1. hexagonal CdPb(11-20) surface [P-6m2, No. 187], 8.5 Å thin film: WC (remark: doubtful: it includes the strain energy of another functional's geometry) E_surf 0.43 J/m2
2. CaF2-type cobalt disilicide(111) surface, 9.2 Å thin film: PET-OMat-S (machine-learned potential) E_surf 1.28 J/m2
3. orthorhombic HfTaSi(010) surface [Amm2, No. 38], 7.1 Å thin film: DFT (PBEsol) (remark: doubtful: it includes the strain energy of another functional's geometry) E_surf 2.30 J/m2
4. orthorhombic TiMo(010) surface [Cmmm, No. 65], 21.0 Å thin film: DFT (r2SCAN) E_surf 2.34 J/m2
5. tetragonal HfZrNbN3(110) surface [I4mm, No. 107], 4.5 Å thin film: DFT (PBEsol) E_surf 1.56 J/m2
6. B11 TiAg(100) surface [P4/nmm, No. 129], 7.2 Å thin film: RPBE (remark: doubtful: it includes the strain energy of another functional's geometry) E_surf 1.47 J/m2
7. Zn5S2Se2Te [R3m], (11-20) surface, 4.0 Å film: DFT (PBE) (remark: doubtful: it includes the strain energy of another functional's geometry) E_surf 0.29 J/m2
8. Pt2AgCu3 [Amm2], (010) surface, 3.7 Å film: PET-OMAD-S (machine-learned potential) E_surf 1.72 J/m2
9. tetragonal ordered W0.5Mo0.5Si2(110) surface [P4/mmm, No. 123], 6.8 Å thin film: optB88-vdW (remark: doubtful: it includes the strain energy of another functional's geometry) E_surf 2.30 J/m2
10. trigonal tellurium (Te) [P3121, No. 152], (0001) facet, 8.0 Å thin film: PET-OMat-S (machine-learned potential) E_surf 0.43 J/m2
11. wurtzite indium(III) antimonide(10-10) surface, 4.0 Å thin film: PET-MAD-S 1.6 (machine-learned potential) E_surf 0.34 J/m2
12. chalcopyrite GaP0.5As0.5(110) surface, 17.7 Å thin film: PET-OMat-S (machine-learned potential) E_surf 0.63 J/m2
13. rhombohedral GaAlO3(11-20) surface [R3c, No. 161], 7.4 Å thin film: PBE+D3 (remark: doubtful: it includes the strain energy of another functional's geometry) E_surf 2.02 J/m2
14. GaAlSb2 [Cm], (010) surface, 11.0 Å film: DFT (PBE) E_surf 0.30 J/m2
15. Sc4AlN5 [Immm], (010) surface, 4.4 Å film: LAK (remark: doubtful: it includes the strain energy of another functional's geometry) E_surf 1.12 J/m2
16. tetragonal tungsten phosphide (WP) [I41md, No. 109], (110) facet, 6.8 Å thin film: DFT (PBEsol) E_surf 2.14 J/m2
17. zinc-blende gallium(III) phosphide(110) surface [F-43m, No. 216], 9.6 Å thin film: DFT (r2SCAN) E_surf 0.92 J/m2 [experimental value: surface energy = 0.94 J/m² ((110) face, fracture energy, fracture experiments)]
18. GeSiO4 [C2], (001) surface, 6.3 Å film: rigid-ion Morse (force field) (remark: doubtful) E_surf 1.76 J/m2
19. zinc-blende beryllium telluride(110) surface, 7.9 Å thin film: DFT-LDA (remark: doubtful: it includes the strain energy of another functional's geometry) E_surf 0.72 J/m2
20. orthorhombic HfSnS4(110) surface [Imma, No. 74], 7.7 Å thin film: PET-MAD-S 1.6 (machine-learned potential) E_surf 0.52 J/m2
21. TiPtGe2 [Pmn21], (100) surface, 7.4 Å film: DFT (r2SCAN) (remark: doubtful: it includes the strain energy of another functional's geometry) E_surf 1.50 J/m2
22. rhombohedral MnNiTe2(11-20) surface [R-3m, No. 166], 3.8 Å thin film: PET-OMat-S (machine-learned potential) E_surf 0.37 J/m2
23. hexagonal Sc2In(11-20) surface [P63/mmc, No. 194], 5.1 Å thin film: DFT (PBEsol) (remark: doubtful: it includes the strain energy of another functional's geometry) E_surf 1.23 J/m2
24. rhombohedral MgNi4S6(0001) surface [R-3, No. 148], 16.0 Å thin film: DFT-LDA (remark: doubtful: it includes the strain energy of another functional's geometry) E_surf 1.18 J/m2